Computed values

Crystal, Symmetry, Method, Result
Ag6Mo2O7ClF3, "P3m1, trigonal", DFT-r2SCAN, electron effective mass 0.87 mₑ
LaCu2, "P6/mmm, hexagonal", DFT-r2SCAN, reflectivity at 450 nm 45 %; reflectivity at 550 nm 56 %; reflectivity at 633 nm 78 %; reflectivity at 650 nm 79 %